{"formula": "Li3InH6", "sg": "P21/c, #14", "xc": "HSE06 hybrid DFT", "calculated electronic band gap [eV]": 3.66}
{"formula": "MoZn5Al8", "sg": "I-4m2", "xc": "r2SCAN meta-GGA", "calculated electronic band gap [eV]": 0.00}
{"formula": "Mn3S4", "sg": "Fd-3m, #227", "xc": "r2SCAN meta-GGA", "calculated electronic band gap [eV]": 0.00}
{"formula": "Ag3Pd3RhO8", "sg": "P-1, #2", "xc": "HSE06 hybrid DFT", "calculated electronic band gap [eV]": 0.94}
{"formula": "Fe2PaWO8", "sg": "I-4m2", "xc": "r2SCAN+U", "calculated electronic band gap [eV]": 0.99}
{"formula": "W2Te3Se", "sg": "Pm", "xc": "HSE06 hybrid DFT", "calculated electronic band gap [eV]": 0.00}
{"formula": "KAgVBr6", "sg": "C2, #5", "xc": "HSE06 hybrid DFT", "calculated electronic band gap [eV]": 1.08}
{"formula": "Sr2AsH", "sg": "P21/c, #14", "xc": "HSE06 hybrid DFT", "calculated electronic band gap [eV]": 2.15}
{"formula": "C34H22S4", "sg": "C2/m, #12", "xc": "HSE06 hybrid DFT", "calculated electronic band gap [eV]": 1.25}
{"formula": "ScPt12Sn3", "sg": "P4/mmm, #123", "xc": "r2SCAN meta-GGA", "calculated electronic band gap [eV]": 0.00}
{"formula": "RbBiAuCl6", "sg": "C2, #5", "xc": "r2SCAN+rVV10", "calculated electronic band gap [eV]": 0.79}
{"formula": "ilmenite cobalt titanate", "xc": "r2SCAN+U", "calculated electronic band gap [eV]": 2.88, "expt.": "band gap = 2.2 eV"}